DFT results

| compound | case | functional | remark | mean static electronic polarizability [Å³] |
|---|---|---|---|---|
| gaseous MgCp(SH) | name: (cyclopentadienyl)(sulfanyl)magnesium | ωB97M-V without VV10//ωB97X-D3(BJ) | not checked against measurements | 14.5 |
| gaseous Hf(NMe2)(OH)2 | name: (dimethylamido)dihydroxohafnium | ωB97M-V without VV10//ωB97X-D3(BJ) | not checked against measurements | 14.5 |
| gaseous Mg(OH)(OMe) | name: hydroxo(methoxo)magnesium | ωB97M-V without VV10//ωB97X-D3(BJ) | not checked against measurements | 6.27 |
| gaseous GeCl4(NH3) | name: amminetetrachlorogermanium | ωB97M-V without VV10//ωB97X-D3(BJ) | not checked against measurements | 14.7 |
| gaseous Ta(tBu)F4 | name: (tert-butyl)tetrafluorotantalum | ωB97M-V without VV10//ωB97X-D3(BJ) | not checked against measurements | 13.6 |
| gaseous PO2Cl | name: chlorodioxophosphorus | ωB97M-V without VV10//ωB97X-D3(BJ) | not checked against measurements | 6.05 |
| gaseous Si(nPr)F3 | name: trifluoro(propyl)silane | ωB97M-V without VV10//ωB97X-D3(BJ) | not checked against measurements | 8.98 |
| gaseous PtI2 | name: platinum diiodide | ωB97M-V without VV10//ωB97X-D3(BJ) | not checked against measurements | 19.6 |